Simulation summary

| Formula | Symmetry | System | Theory | Remark | Computed energy band gap [eV] |
|---|---|---|---|---|---|
| RbInSn2 | P212121, No. 19 | - | hybrid DFT (HSE06) | - | 0.62 |
| RaSrI4 | Pmn21, No. 31 | - | HSEsol | - | 4.20 |
| FeF3·2H2O | C2/m | - | HSE06+D3 | - | 5.03 |
| TiPtZn2 | F-43m, No. 216 | - | hybrid DFT (HSE06) | - | 0.00 |
| Nd2O2(O2) | C2/m | - | DFT (r2SCAN) | 4f levels left out | 4.04 |
| Lu2TeO6 (lutetium tellurate) | P321, No. 150 | start: r²SCAN | GW (G0W0@r2SCAN) | - | 5.84 |
| CsAgBTe2 | C222 | - | r2SCAN+rVV10 | - | 1.67 |
| CsAuI2 | I41/amd, No. 141 | - | hybrid DFT (HSE06) | - | 3.43 |